Calculated properties

* TaRh (P4/nmm), Hf_Ta, 1-in-16 replacement: HSE06 hybrid DFT density of states within about 0.4 eV of the Fermi level 0.652 states/eV per atom
* Nb2AlC MAX phase (P63/mmc): r²SCAN+D3(BJ)+SOC density of states within about 0.4 eV of the Fermi level 0.340 states/eV per atom
* GaAl4As2Sb3 (Cm): OFR2 hole mass (harmonic mean over directions) 0.291 m_e
* YScCr2O8 (I-4m2), (100) facet, thickness t = 10.4 Å: HSE06 hybrid DFT (remark: doubtful: it includes the strain energy of another functional's geometry) surface energy 0.49 J/m²
* Co6HfTi2Si6 (Fmmm): r2SCAN meta-GGA volume 12.7 Å³ per atom
* Zr2NbPt9 (P4/mmm), Cu_Pt (site 2 of 4), 1-in-18 replacement: r2SCAN meta-GGA substitution energy 1.55 eV
* TaSnSSe3 (Pm), free-standing 2D crystal, 4 ML: HSE06+D3(BJ) density of states within about 0.2 eV of the Fermi level 0.320 states/eV per atom
* Sr5Pb3F (Fmmm), neutral Sr vacancy (4-fold site), 36-atom cell: DFT-LDA density of states within about 0.4 eV of the Fermi level 0.600 states/eV per atom
* Pt6PdSn (P4/mmm), v_Pd[0], 32-atom host supercell: r2SCAN meta-GGA mean outward shift of the defect site's first shell of neighbours -0.062 Å, largest shift of a host atom 0.082 Å
* HfNi2As2 (P-3m1): HSE06 hybrid DFT (remark: doubtful: it includes the strain energy of another functional's geometry) energy of formation -0.67 eV per atom
* SrSnF6 (Fm-3m), Pb substituting for Sn, 1 in 4: PBEsol+D3 calculated widest gap near the Fermi level 4.024 eV, calculated gap between filled and empty levels 4.024 eV
* Cs2AgAuCl5F (Fmm2): OFR2 (remark: doubtful: it includes the strain energy of another functional's geometry) energy of mixing from Cs2AgAuF6 and Cs2AgAuCl6 in the I4/mmm structure 10.35 meV/atom
* Sc3RuAl3Sn2 (P-62m): HISS+SOC density of states within about 0.4 eV of the Fermi level 0.165 states/eV per atom
* Pd2AuZn (P4/mmm): vdW-DF2 density of states within about 0.4 eV of the Fermi level 0.257 states/eV per atom
* Cu2ZnGeTe4 (I-4), Cr substituting for Cu (site 2 of 2), 1 in 8: DFT-LDA (remark: doubtful: the moment doesn't fit the electron count, so bands are partly filled on this k-mesh) net spin moment of the cell 4.629 μB, largest spin moment on one atom 4.277 μB
* CaNiCuSi2 (I-4m2): r2SCAN meta-GGA density of states within about 0.4 eV of the Fermi level 0.458 states/eV per atom
* SrCa4S5 (C2/m), neutral Li interstitial, 30-atom cell: EV93 calculated widest gap near the Fermi level 2.944 eV, calculated gap between filled and empty levels 0.000 eV
* barium orthovanadate (R-3m), Zr_Ba (6-fold site), 8.33% Zr substitution: r2SCAN meta-GGA net spin moment of the cell 2 μB
* perovskite copper selenite, Te_Se, 12.5% Te substitution: PBEsol+DMFT largest lasting moment of a d shell in the paramagnet 0.892 μB, largest instantaneous moment of a d shell 0.957 μB
* Mn2FeAs (F-43m), v_Mn[0] (next to 4 Fe and 4 Mn), 32-atom host supercell: DFT (PBEsol) (remark: doubtful) density of states within about 0.4 eV of the Fermi level 0.706 states/eV per atom, spin polarisation near the Fermi level 61.13 %, net spin moment of the cell 17.02 μB, largest spin moment on one atom 2.539 μB
* Pd2CuIn (P4/mmm), neutral B interstitial, 32-atom cell, from the pure elements: r2SCAN meta-GGA defect formation energy 0.64 eV
* Ag7Cu3 (P4mm), (110) facet, thickness t = 8.0 Å: r2SCAN meta-GGA work function 4.29 eV
* Ni8CuAu2 (C2/m): DFT (PBEsol) volume 11.7 Å³ per atom
* FePt2 (P63/mmc), (11-20) facet, thickness t = 8.6 Å: r2SCAN meta-GGA net moment 1.38 μB per atom